Simulation summary

| compound | space group | theory | result |
|---|---|---|---|
| orthorhombic Au6Pd5Mn | Immm, #71 | DFT-r2SCAN | theoretical energy gap 0.00 eV |
| monoclinic BiTl4F7 | C2/m, #12 | r2SCAN+rVV10 shifted to the HSE06 gap | zero-frequency electronic refractive index 1.95; high-frequency dielectric constant 3.80; n at 589 nm 2.02; Δn (long-wavelength limit) 0.123; double refraction for 589 nm light 0.159; Abbe coefficient 18 |